DFT results

interface of LaAlO₃ with LaSc₀.₂₅Al₀.₇₅O₃ (substrate: BiAl₀.₇₅Sc₀.₂₅O₃(001)) | a dielectric-dependent hybrid with spin–orbit coupling (remark: this method failed a lab check: barrier for electrons) | band offset CBM(LaAl₀.₇₅Sc₀.₂₅O₃) − CBM(LaAlO₃) 0.269 eV
interface of ZnTe with Mg₀.₂₅Cd₀.₇₅Se (substrate: ZnTe(001)) | HSE06 with spin–orbit coupling | band offset CBM(Cd₀.₇₅Mg₀.₂₅Se) − CBM(ZnTe) -1.13 eV | band offset VBM(ZnTe) − VBM(Cd₀.₇₅Mg₀.₂₅Se) 0.983 eV | theoretical bandgap of ZnTe 1.99 eV | theoretical bandgap of Mg0.25Cd0.75Se 1.84 eV
Zn0.3125Cd0.6875Se/Zn0.25Cd0.4375Mg0.3125Se on InP(001) | HSE06 with spin–orbit coupling | band offset CBM(Zn₀.₂₅Cd₀.₄₃₇₅Mg₀.₃₁₂₅Se) − CBM(Zn₀.₃₁₂₅Cd₀.₆₈₇₅Se) 0.310 eV | band offset VBM(Zn₀.₃₁₂₅Cd₀.₆₈₇₅Se) − VBM(Zn₀.₂₅Cd₀.₄₃₇₅Mg₀.₃₁₂₅Se) 0.263 eV | theoretical bandgap of Zn₀.₃₁₂₅Cd₀.₆₈₇₅Se 1.56 eV | theoretical bandgap of Zn₀.₂₅Cd₀.₄₃₇₅Mg₀.₃₁₂₅Se 2.13 eV
interface of Ga₀.₁₂₅In₀.₈₇₅As with In₀.₈₁₂₅Al₀.₀₆₂₅Ga₀.₁₂₅As (substrate: InP(001)) | HSE06 with spin–orbit coupling | band offset CBM(In₀.₈₁₂₅Al₀.₀₆₂₅Ga₀.₁₂₅As) − CBM(In₀.₈₇₅Ga₀.₁₂₅As) 0.0962 eV | band offset VBM(In₀.₈₇₅Ga₀.₁₂₅As) − VBM(In₀.₈₁₂₅Al₀.₀₆₂₅Ga₀.₁₂₅As) 0.0562 eV | theoretical bandgap of Ga0.125In0.875As 0.369 eV | theoretical bandgap of In₀.₈₁₂₅Al₀.₀₆₂₅Ga₀.₁₂₅As 0.522 eV
interface of Cd₀.₆₂₅Zn₀.₃₇₅Se with Hg₀.₁₂₅Zn₀.₅₆₂₅Cd₀.₁₈₇₅Mg₀.₁₂₅Se₀.₇₅Te₀.₂₅ (substrate: InP(001)) | HSE06 with spin–orbit coupling | band offset CBM(Hg₀.₁₂₅Zn₀.₅₆₂₅Cd₀.₁₈₇₅Mg₀.₁₂₅Se₀.₇₅Te₀.₂₅) − CBM(Zn₀.₃₇₅Cd₀.₆₂₅Se) 0.209 eV | band offset VBM(Zn₀.₃₇₅Cd₀.₆₂₅Se) − VBM(Hg₀.₁₂₅Zn₀.₅₆₂₅Cd₀.₁₈₇₅Mg₀.₁₂₅Se₀.₇₅Te₀.₂₅) -0.355 eV | theoretical bandgap of Cd0.625Zn0.375Se 1.62 eV | theoretical bandgap of Hg₀.₁₂₅Zn₀.₅₆₂₅Cd₀.₁₈₇₅Mg₀.₁₂₅Se₀.₇₅Te₀.₂₅ 1.47 eV
interface of Ga₀.₃₇₅Al₀.₆₂₅P with GaP (substrate: GaP(001)) | HSE06 with spin–orbit coupling | band offset CBM(GaP) − CBM(Al₀.₆₂₅Ga₀.₃₇₅P) 0.376 eV | band offset VBM(Al₀.₆₂₅Ga₀.₃₇₅P) − VBM(GaP) -0.363 eV | theoretical bandgap of Ga0.375Al0.625P 2.21 eV | theoretical bandgap of GaP 2.22 eV
interface of MgSe with MgS (substrate: MgS₀.₃₇₅Se₀.₆₂₅(001)) | HSE06 with spin–orbit coupling | band offset CBM(MgS) − CBM(MgSe) 0.150 eV | band offset VBM(MgSe) − VBM(MgS) 0.646 eV | theoretical bandgap of MgSe 3.54 eV | theoretical bandgap of MgS 4.33 eV
InAs0.75P0.0625Sb0.1875/ZnTe on ZnTe(110) | HSE06 with spin–orbit coupling (remark: this method failed a lab check: barrier for electrons) | band offset CBM(ZnTe) − CBM(InAs₀.₇₅P₀.₀₆₂₅Sb₀.₁₈₇₅) 1.46 eV
interface of Ga₀.₃₇₅Al₀.₆₂₅As with Al₀.₆₈₇₅Ga₀.₃₁₂₅As₀.₆₈₇₅Sb₀.₃₁₂₅ (substrate: GaAs(001)) | HSE06 with spin–orbit coupling | band offset CBM(Al₀.₆₈₇₅Ga₀.₃₁₂₅As₀.₆₈₇₅Sb₀.₃₁₂₅) − CBM(Al₀.₆₂₅Ga₀.₃₇₅As) -0.112 eV | band offset VBM(Al₀.₆₂₅Ga₀.₃₇₅As) − VBM(Al₀.₆₈₇₅Ga₀.₃₁₂₅As₀.₆₈₇₅Sb₀.₃₁₂₅) -0.491 eV | theoretical bandgap of Ga0.375Al0.625As 1.95 eV | theoretical bandgap of Al₀.₆₈₇₅Ga₀.₃₁₂₅As₀.₆₈₇₅Sb₀.₃₁₂₅ 1.35 eV
interface of GaSb with In₀.₈₇₅Al₀.₁₂₅As₀.₈₇₅Sb₀.₁₂₅ (substrate: GaSb(001)) | HSE06 with spin–orbit coupling | band offset CBM(In₀.₈₇₅Al₀.₁₂₅As₀.₈₇₅Sb₀.₁₂₅) − CBM(GaSb) -0.736 eV | band offset VBM(GaSb) − VBM(In₀.₈₇₅Al₀.₁₂₅As₀.₈₇₅Sb₀.₁₂₅) 0.498 eV | theoretical bandgap of GaSb 0.589 eV | theoretical bandgap of In₀.₈₇₅Al₀.₁₂₅As₀.₈₇₅Sb₀.₁₂₅ 0.352 eV
interface of ZnS₀.₂₅Se₀.₆₂₅Te₀.₁₂₅ with Mg₀.₆₈₇₅Hg₀.₃₁₂₅S (substrate: GaAs(001)) | HSE06 with spin–orbit coupling | band offset CBM(Hg₀.₃₁₂₅Mg₀.₆₈₇₅S) − CBM(ZnS₀.₂₅Se₀.₆₂₅Te₀.₁₂₅) -0.498 eV | band offset VBM(ZnS₀.₂₅Se₀.₆₂₅Te₀.₁₂₅) − VBM(Hg₀.₃₁₂₅Mg₀.₆₈₇₅S) 0.932 eV | theoretical bandgap of ZnS₀.₂₅Se₀.₆₂₅Te₀.₁₂₅ 2.16 eV | theoretical bandgap of Mg0.6875Hg0.3125S 2.59 eV
In0.3125Ga0.6875As/Al0.9375Ga0.0625As on GaAs(001) | HSE06 with spin–orbit coupling | band offset CBM(Al₀.₉₃₇₅Ga₀.₀₆₂₅As) − CBM(In₀.₃₁₂₅Ga₀.₆₈₇₅As) 0.437 eV | band offset VBM(In₀.₃₁₂₅Ga₀.₆₈₇₅As) − VBM(Al₀.₉₃₇₅Ga₀.₀₆₂₅As) 0.653 eV | theoretical bandgap of In₀.₃₁₂₅Ga₀.₆₈₇₅As 0.878 eV | theoretical bandgap of Al₀.₉₃₇₅Ga₀.₀₆₂₅As 1.97 eV
In0.1875Al0.625Ga0.1875As/Al0.6875Ga0.3125As on GaAs(001) | HSE06 with spin–orbit coupling | band offset CBM(Al₀.₆₈₇₅Ga₀.₃₁₂₅As) − CBM(In₀.₁₈₇₅Al₀.₆₂₅Ga₀.₁₈₇₅As) 0.0216 eV | band offset VBM(In₀.₁₈₇₅Al₀.₆₂₅Ga₀.₁₈₇₅As) − VBM(Al₀.₆₈₇₅Ga₀.₃₁₂₅As) 0.101 eV | theoretical bandgap of In₀.₁₈₇₅Al₀.₆₂₅Ga₀.₁₈₇₅As 1.83 eV | theoretical bandgap of Al₀.₆₈₇₅Ga₀.₃₁₂₅As 1.95 eV
ZnO/Mg0.25Cd0.0625Zn0.6875O on ZnO(0001) | HSE06 with spin–orbit coupling | band offset CBM(Mg₀.₂₅Cd₀.₀₆₂₅Zn₀.₆₈₇₅O) − CBM(ZnO) 0.166 eV | theoretical bandgap of ZnO 2.47 eV | theoretical bandgap of Mg₀.₂₅Cd₀.₀₆₂₅Zn₀.₆₈₇₅O 2.87 eV
interface of Ga₀.₄₃₇₅In₀.₅₆₂₅As with Al₀.₄₃₇₅In₀.₅₆₂₅As (substrate: In₀.₅Al₀.₅As(001)) | HSE06 with spin–orbit coupling | band offset CBM(In₀.₅₆₂₅Al₀.₄₃₇₅As) − CBM(In₀.₅₆₂₅Ga₀.₄₃₇₅As) 0.456 eV | band offset VBM(In₀.₅₆₂₅Ga₀.₄₃₇₅As) − VBM(In₀.₅₆₂₅Al₀.₄₃₇₅As) 0.237 eV | theoretical bandgap of Ga0.4375In0.5625As 0.605 eV | theoretical bandgap of Al0.4375In0.5625As 1.30 eV
interface of AgNbO₃ with SrSnO₃ (substrate: AgNbO₃(001)) | a dielectric-dependent hybrid with spin–orbit coupling (remark: this method failed a lab check: barrier for electrons) | band offset CBM(SrSnO₃) − CBM(AgNbO₃) 0.929 eV
interface of AlSb₀.₇₅As₀.₂₅ with InSb₀.₃₁₂₅As₀.₆₈₇₅ (substrate: AlSb(001)) | HSE06 with spin–orbit coupling (remark: a layer has next to no gap) | band offset CBM(InAs₀.₆₈₇₅Sb₀.₃₁₂₅) − CBM(AlAs₀.₂₅Sb₀.₇₅) -1.11 eV | band offset VBM(AlAs₀.₂₅Sb₀.₇₅) − VBM(InAs₀.₆₈₇₅Sb₀.₃₁₂₅) -0.181 eV | theoretical bandgap of AlSb0.75As0.25 1.30 eV
interface of β-Ga₀.₅Al₁.₅O₃ with β-Al₀.₇₅In₀.₅Ga₀.₇₅O₃ (substrate: β-Al₀.₅Ga₁.₅O₃(010)) | a dielectric-dependent hybrid with spin–orbit coupling | band offset CBM(β-Al0.75In0.5Ga0.75O3) − CBM(β-Ga0.5Al1.5O3) -1.63 eV | theoretical bandgap of β-Ga0.5Al1.5O3 6.78 eV | theoretical bandgap of β-Al₀.₇₅In₀.₅Ga₀.₇₅O₃ 4.94 eV
interface of GaAs with GaAs₀.₅₆₂₅P₀.₃₇₅Sb₀.₀₆₂₅ (substrate: GaAs(110)) | HSE06 with spin–orbit coupling | band offset CBM(GaAs₀.₅₆₂₅P₀.₃₇₅Sb₀.₀₆₂₅) − CBM(GaAs) 0.106 eV | band offset VBM(GaAs) − VBM(GaAs₀.₅₆₂₅P₀.₃₇₅Sb₀.₀₆₂₅) 0.0138 eV | theoretical bandgap of GaAs 1.30 eV | theoretical bandgap of GaAs₀.₅₆₂₅P₀.₃₇₅Sb₀.₀₆₂₅ 1.42 eV
AlP/In0.0625Al0.9375As on GaAs(001) | HSE06 with spin–orbit coupling | band offset CBM(In₀.₀₆₂₅Al₀.₉₃₇₅As) − CBM(AlP) 0.457 eV | band offset VBM(AlP) − VBM(In₀.₀₆₂₅Al₀.₉₃₇₅As) -0.420 eV | theoretical bandgap of AlP 1.89 eV | theoretical bandgap of In₀.₀₆₂₅Al₀.₉₃₇₅As 1.92 eV
interface of Ga₀.₈₁₂₅Al₀.₁₈₇₅Sb with InSb₀.₀₆₂₅As₀.₉₃₇₅ (substrate: GaSb(110)) | HSE06 with spin–orbit coupling | band offset CBM(InAs₀.₉₃₇₅Sb₀.₀₆₂₅) − CBM(Al₀.₁₈₇₅Ga₀.₈₁₂₅Sb) -1.06 eV | band offset VBM(Al₀.₁₈₇₅Ga₀.₈₁₂₅Sb) − VBM(InAs₀.₉₃₇₅Sb₀.₀₆₂₅) 0.467 eV | theoretical bandgap of Ga0.8125Al0.1875Sb 0.802 eV | theoretical bandgap of InSb0.0625As0.9375 0.209 eV
interface of β-Ga₁.₇₅In₀.₂₅O₃ with β-In₀.₂₅Al₀.₇₅GaO₃ (substrate: β-Ga₂O₃(2̄01)) | a dielectric-dependent hybrid with spin–orbit coupling | band offset CBM(β-In0.25Al0.75GaO3) − CBM(β-Ga1.75In0.25O3) 0.560 eV | theoretical bandgap of β-Ga1.75In0.25O3 4.87 eV | theoretical bandgap of β-In0.25Al0.75GaO3 5.53 eV
In0.4375Ga0.5625Sb/In0.3125Al0.6875Sb on In0.375Al0.625Sb(001) | HSE06 with spin–orbit coupling | band offset CBM(In₀.₃₁₂₅Al₀.₆₈₇₅Sb) − CBM(In₀.₄₃₇₅Ga₀.₅₆₂₅Sb) 0.786 eV | band offset VBM(In₀.₄₃₇₅Ga₀.₅₆₂₅Sb) − VBM(In₀.₃₁₂₅Al₀.₆₈₇₅Sb) 0.288 eV | theoretical bandgap of In₀.₄₃₇₅Ga₀.₅₆₂₅Sb 0.227 eV | theoretical bandgap of In₀.₃₁₂₅Al₀.₆₈₇₅Sb 1.30 eV
interface of InSb₀.₃₇₅P₀.₆₂₅ with InSb (substrate: InAs₀.₅Sb₀.₅(001)) | HSE06 with spin–orbit coupling | band offset CBM(InSb) − CBM(InP₀.₆₂₅Sb₀.₃₇₅) 0.282 eV | band offset VBM(InP₀.₆₂₅Sb₀.₃₇₅) − VBM(InSb) -0.447 eV | theoretical bandgap of InSb0.375P0.625 0.283 eV | theoretical bandgap of InSb 0.117 eV